Simulation summary

crystal & symmetry & functional & energy of formation [eV per atom] \\
\hline
trigonal ZnMg2O3 & P-3m1 & DFT (r2SCAN) & -2.49 \\
Pb3CuSbSe5 & P3m1 & hybrid DFT (HSE06) & -0.44 \\
rhombohedral AlMg2B4O & R-3m & DFT (r2SCAN) & -0.75 \\
tetragonal Sc4BS3 & I4/mmm & DFT (r2SCAN) & -1.76 \\
cubic Sc2Sr3Si3O12 & Ia-3d & DFT (r2SCAN) & -3.41 \\
Na6Mg3CrSi2O12 & P1 & r²SCAN+U & -2.57 \\
K3InP2 & Ibam & r²SCAN+rVV10 & -0.53 \\
orthorhombic Zn3Au2 & Cmcm & r²SCAN+rVV10 & -0.21 \\
cubic BiTlSe2 & Fd-3m & DFT (r2SCAN) & -0.49 \\
orthorhombic MoNb2SiTe6 & Pnma & r²SCAN+rVV10 & -0.48 \\
LiIn3GaP3TeS & C2 & r²SCAN+rVV10 & -0.59 \\
monoclinic MgBiSbTeO8 & C2 & DFT (r2SCAN) & -1.63 \\